First-principles data

Si dangling bond (backed by two O and one Si) with added OH near the interface of SiO2 on Si(111), at a depth of 1.4 Å in amorphous SiO2 from interface 1 / r²SCAN (remark: one site in one model; the site was built around H, so may be tight; a lower structure may be missing; not checked against measurements) / binding energy (positive if bound) relative to a free OH radical (charge 0 before and after) 5.79 eV / binding energy (positive if bound) relative to a free OH radical (Fermi level at the VBM of Si) 5.46 eV / binding energy (positive if bound) relative to a free OH radical (Fermi level at mid-gap of Si) 5.79 eV / binding energy (positive if bound) relative to a free OH radical (Fermi level at the CBM of Si) 5.79 eV